Simulation summary

orthorhombic GeMgNi$_2$O$_5$ [No. 74] by r²SCAN+U => density 5.43 g/cm3
monoclinic La$_2$O$_5$V [No. 4] by r²SCAN+U => density 6.66 g/cm3, decomposition energy ΔE$_d$ (compound minus competing phases) 24 meV atom⁻¹
orthorhombic InNiO$_3$ [No. 62] by r²SCAN+U => density 7.24 g/cm3, decomposition energy ΔE$_d$ (compound minus competing phases) 68 meV atom⁻¹, DOS(E$_F$) 0.14 per eV per atom
orthorhombic O$_3$Sc$_2$ [No. 60], NSP calculation by DFT-r2SCAN => density 4.06 g/cm3, cohesive energy per atom 7.10 eV/atom; vs expt.: O3Sc2 (Ia-3): cohesive energy = 7.07 eV per atom (heats of formation); O3Sc2 (cubic, Ia-3): density = 3860 kg/m³
rhombohedral Al$_4$FePd$_2$ [No. 166] by DFT-r2SCAN => density 6.03 g/cm3, cohesive energy per atom 4.50 eV/atom, DOS(E$_F$) 0.335 per eV per atom
tetragonal BeTe$_2$Zn [No. 122] by r²SCAN+rVV10 => density 5.46 g/cm3, decomposition energy ΔE$_d$ (compound minus competing phases) 6 meV atom⁻¹, cohesive energy per atom 3.14 eV/atom
monoclinic NbO$_5$Ti$_2$ [No. 12] by r²SCAN+U => density 4.75 g/cm3, decomposition energy ΔE$_d$ (compound minus competing phases) 78 meV atom⁻¹
orthorhombic AgO$_5$PRu [No. 26] by r²SCAN+rVV10 => density 5.78 g/cm3, decomposition energy ΔE$_d$ (compound minus competing phases) 78 meV atom⁻¹, cohesive energy per atom 4.93 eV/atom
monoclinic Hf$_2$O$_6$Si [No. 15] by DFT-r2SCAN => density 8.54 g/cm3, decomposition energy ΔE$_d$ (compound minus competing phases) 160 meV atom⁻¹, cohesive energy per atom 7.23 eV/atom
triclinic Ga$_2$TaTe$_5$ [No. 2] by r²SCAN+rVV10 => density 6.47 g/cm3, decomposition energy ΔE$_d$ (compound minus competing phases) 61 meV atom⁻¹, cohesive energy per atom 3.70 eV/atom, DOS(E$_F$) 0.27 per eV per atom
monoclinic F$_3$Fe [No. 11] by r²SCAN+U => density 3.32 g/cm3, decomposition energy ΔE$_d$ (compound minus competing phases) 11 meV atom⁻¹; vs expt.: F3Fe (R-3c): density = 3.52 g/cm³ (293 K)
Sn3O4 [P21/c] by r²SCAN+U+rVV10 => density 6.18 g/cm3